Calculated properties

non-crystalline InGaZnO4 formed by cooling at 270 kelvin per picosecond, O atom (bonded to 2 In and 1 Ga; 2.37 Å from the defect) at interstitial H (charge -1; as H on metal; nearest metals Ga at 1.6 Å, Ga at 2.3 Å, In at 2.5 Å, Ga at 3.0 Å and Ga at 3.2 Å) by LAK on r²SCAN geometries (remark: such values missed their lab check; a learned potential made the glass; usually not the lowest form at this charge) -> ¹⁷O quadrupole coupling C_Q (eQV_zz/h) 4.45 MHz
α-cristobalite SiO2(101) surface with 4.9 single silanol groups per nm², band of the O-H stretch of OH bonded to Hf (the 3rd highest in wavenumber of 3 such; one mode per cell) at the reacting site before the step Hf-O-H* + HfCl4 → Hf-O-HfCl3* + HCl (earlier: HfCl4 binds at O-H and loses Cl as HCl, then H2O replaces the grafted group's Cl with OH, releasing HCl (three times)), 1.6 nm² cell by DFT-PBEsol (remark: such values missed their lab check in r2SCAN+rVV10) -> harmonic wavenumber 3709 cm^-1